DFT results

We ran PET-OMAD-S (machine-learned potential) on Lu2SbTe (C2/m) (remark: doubtful: it relaxed to a cell whose proportions differ from the given one's by over 8%) and found that its highest Γ-point phonon frequency of the simulation cell is 141.4 cm-1.
We ran PET-OMAD-S (machine-learned potential) on rhombohedral Mg2HgZn2Te5 (R3m) (under +6.75% shear between [0001] and [11-20]) and found that its lowest optical phonon frequency at Γ (imaginary shown as negative) is 15.74 cm-1.
We ran GGA-PBEsol on tetragonal InGa5P6 (P-4m2) and found that its ΔH_f is -0.4 eV/atom.
When orthorhombic InAl3P3Sb (Pmm2) (+3% biaxial strain parallel to (001)) is calculated with r²SCAN-L, the average volume per atom is 24 Å³/atom.
When trigonal TaTiSiC3 (P3m1) is calculated with LDA, the DOS within ~0.2 eV of E_F is 0.497 states/eV per atom.
When rhombohedral Sn5S4Te (R-3m) is calculated with GGA-PBEsol, the bulk modulus B is 58 GPa.
We ran rigid-ion Morse (force field) on orthorhombic barium zincate (Cmcm) (ε_biax = -1.5% in the (001) plane, all other strains zero) and found that its energy relative to the unstrained structure is 5.281 meV per atom and its mean in-plane normal stress in the tension-positive convention is -3.809 GPa.
We ran r²SCAN+D3(BJ) on rhombohedral Al4GaN5 (R-3m) and found that its average electron effective mass is 0.44 mₑ.
We ran HSE on rhombohedral ZnInAsSe (R3m) (+0.5% biaxial strain parallel to (0001)) and found that its average volume per atom is 26 Å³/atom.
When tetragonal AuCu2PSe4 (I-42m) is calculated with HLE17, the m_h* (harmonic average over directions) is 0.183 mₑ.
When β-silver cadmium iodide (I-42m) (ε_biax = +2.4% in the (100) plane, all other strains zero) is calculated with GGA-PBEsol, the static dielectric constant κ is 7.
We ran r²SCAN on rhombohedral Ge9Si5 (R3m) and found that its average volume per atom is 22 Å³/atom.
When TiPdGe (F-43m) is calculated with r²SCAN, the average electron effective mass is 1.18 mₑ.
We ran PET-OMat-S (machine-learned potential) on tetragonal BaAg2Si2 (I4/mmm) (ε_biax = +2% in the (110) plane, all other strains zero) and found that its energy relative to the unstrained structure is 7.568 meV per atom and its mean in-plane normal stress in the tension-positive convention is 2.587 GPa.
When trigonal Sn2GeS3Se3 (P3m1) is calculated with LDA, the theoretical min. direct gap is 0.551 eV.
We ran HSEsol on hexagonal Cs4Rb2PAs (P-6m2) and found that its theoretical band gap is 0.4 eV.
We ran PBEsol+D3+SOC on rhombohedral BAlPSb (R3m) and found that its m_h* (harmonic average over directions) is 0.238 mₑ.
We ran r²SCAN+SOC on tetragonal SrMgTiPt2 (I-4m2) and found that its DOS within ~0.2 eV of E_F is 0.743 states/eV per atom.
When orthorhombic magnesium silicon arsenide (Pna21) is calculated with LDA, the average volume per atom is 23 Å³/atom.
We ran MACE-MPA-0 (machine-learned potential) on cubic Mg2ScAu (F-43m) and found that its lowest optical phonon frequency at Γ (imaginary shown as negative) is 81.58 cm-1.
We ran r²SCAN+D3(BJ) on TeSe2 (C2) and found that its average volume per atom is 29 Å³/atom.
We ran HISS on triclinic SrCaSb4 (P-1) (ε_biax = +1% in the (001) plane, all other strains zero) and found that its energy relative to the unstrained structure is 1.913 meV per atom and its mean in-plane normal stress in the tension-positive convention is 0.967 GPa.
We ran r²SCAN+rVV10+SOC on Mo2SSeTe2 (R3m) (+2.4% biaxial strain in the (0001) plane, other dimensions held) and found that its theoretical min. direct gap is 0.690 eV.
We ran rMS-RPBEl on rhombohedral In3Al2P2Sb3 (R3m) (remark: doubtful: it includes the strain energy of another functional's geometry) and found that its ΔH_f is -0.1 eV/atom.